| Compound | System | Theory | Remark | Result |
|---|---|---|---|---|
| a-InGaZnO4 (low density, 4.75 g/cc) | Ga atom (with a share of the trapped electrons; neighbours O at 1.84, 1.87 and 1.90 Å; nearest metal In at 2.61 Å; 1.88 Å from the defect) at an O vacancy (charge 0; the missing O was bonded to 2 In and 1 Ga; nearest metals In at 1.5 Å, Ga at 1.9 Å, Zn at 3.0 Å, In at 3.1 Å and Ga at 3.4 Å) | r2SCAN meta-GGA | such values missed their lab check; a learned potential made the glass; includes a lasting rearrangement of the glass | ⁷¹Ga quadrupolar coupling constant C_Q 10.1 MHz; ηQ 0.70 |
| Ga2O3 with an amorphous structure | Ga atom (bonded to 4 O and 1 H; to 6 O without the defect; 1.90 Å from the defect) at an O vacancy holding one H (charge -1; as H on metal; the missing O was bonded to 4 Ga; nearest metals Ga at 1.2 Å, Ga at 1.5 Å, Ga at 3.2 Å, Ga at 3.4 Å and Ga at 3.4 Å) | r2SCAN meta-GGA | such values missed their lab check; a learned potential made the glass; metals trap two of the electrons, and in HSE06 such forms are almost never as stable as charge +1; the sign means little, as η is near 1 | ⁷¹Ga quadrupolar coupling constant C_Q -18.7 MHz; ηQ 0.92 |
| amorphous InGaZnO_x (In/Ga/Zn molar ratio 2/1/1) | Ga atom (bonded to 5 O; to 4 O without the defect; 3.51 Å from the defect) at an O vacancy (charge 0; the missing O was bonded to 1 Ga and 2 Zn; nearest metals Ga at 1.6 Å, Zn at 1.6 Å, Zn at 2.8 Å, Zn at 3.0 Å and Zn at 3.3 Å) | LAK on r2SCAN geometries | such values missed their lab check; a learned potential made the glass; the sign means little, as η is near 1 | ⁷¹Ga quadrupolar coupling constant C_Q 12.5 MHz |